DFT results

Formula  Space group  Theory  Result
Y4AgAl3  P4/mmm  r2SCAN  elastic modulus c11 89.2 GPa; elastic modulus c12 48.1 GPa; elastic modulus c13 62.1 GPa; elastic modulus c33 80.5 GPa; elastic modulus c44 59.1 GPa; elastic modulus c66 57.3 GPa
monoclinic Cu4Ag2Au5  C2/m  r2SCAN  imaginary part of the interband dielectric function at 0.5 eV 79; imaginary part of the interband dielectric function at 0.75 eV 24; imaginary part of the interband dielectric function at 1 eV 9.1; imaginary part of the interband dielectric function at 1.25 eV 4.4; imaginary part of the interband dielectric function at 1.5 eV 2.6; imaginary part of the interband dielectric function at 2 eV 5.3
hexagonal PdCu6Sn  P-6m2  r2SCAN  σ_abs/V for a small spherical nanoparticle in water at λ = 400–700 nm 19 μm²/μm³; σ_abs/V for a small spherical nanoparticle in water at λ = 700–1350 nm 3.0 μm²/μm³
Hf3Fe2Zn3  P-62m  r2SCAN  elastic modulus c11 190 GPa; elastic modulus c12 70.9 GPa; elastic modulus c13 96.0 GPa; elastic modulus c33 156 GPa; elastic modulus c44 78.7 GPa
orthorhombic RhGa2Sn  Cmcm  r2SCAN  per-atom electron population of the occupied Rh(4d) states 8.4; DOS-weighted average of E − E_F over occupied Rh 4d states -3.09 eV; per-atom electron population of the occupied Ga(4s) states 1.1; DOS-weighted average of E − E_F over occupied Ga 4s states -6.52 eV; per-atom electron population of the occupied Ga(4p) states 2.1; DOS-weighted average of E − E_F over occupied Ga 4p states -4.05 eV
rhombohedral La7PtCl12  R-3  r2SCAN+rVV10  average volume of lanthanum atoms by Bader partitioning 23.5 Å3; average volume of platinum atoms by Bader partitioning 36.9 Å3; average volume of chlorine atoms by Bader partitioning 34.8 Å3
monoclinic Sc5TiP6  C2/m  r2SCAN  modulus of elasticity in shear 74.5 GPa; modulus of elasticity in tension 182 GPa; Poisson ratio 0.22; volumetric mass density 3.50 g/cm³; hydrostatic bulk modulus 109 GPa; universal anisotropy factor A_U 0.35
monoclinic LaPd2Bi2  P2_1/m  r2SCAN+rVV10  density of states at the Fermi energy including spin-orbit interaction 0.46 per eV per atom